KAu2As in R-3m was studied in HSEsol, where its theoretical Eg^dir equals 1.65 eV, its mass density equals 6.35 g/cm^3 and its energy above the convex hull of competing phases equals 53 meV/atom. orthorhombic distrontium silicide was studied in DFT-HSE06, where its theoretical Eg^dir equals 0.79 eV. Within DFT-HSE06, HfPbSe4Tl2 in C2/c, no. 15 is found to have a theoretical Eg^dir of 2.03 eV. AsLa3O6 in P1, no. 1 was studied in DFT-HSE06, where its theoretical Eg^dir equals 4.74 eV.